First-principles data

Compound & System & Functional & Upward displacement of the departing fragment at t = 338.8 fs [angstrom] \\
\hline
initially bare monoclinic HfO2(-111), then modified (O replaced by 2 Cl: 3.1 per nm²) & recoil ejection of HfCl from the surface, kick along the outward normal to the group HfCl as a whole with ligands that it shared with its neighbours, which has 4 Hf-O, 1 Hf-Cl and 1 Cl-Hf bonds to the surface and whose Hf lies 2.33 Å below the highest atom, 1.31 nm² cell at 0 K, one trajectory after a recoil of 25.31 eV, the departing fragment being the kicked atoms with any ligands that hung on them, less any that have broken away & r2SCAN molecular dynamics & 6.52 \\